DFT results

We ran HSE06 on Li2AgCl3 in Immm and found that its calculated VBM–CBM gap is 4.17 eV.

When the (010) Ga2 In1 Sb3 surface in Cm, monoclinic (6.7-Å-thick slab) is calculated with PBEsol (remark: doubtful: the gap is so narrow that the bands may be crossed or inverted), the calculated VBM–CBM gap is 0.02 eV.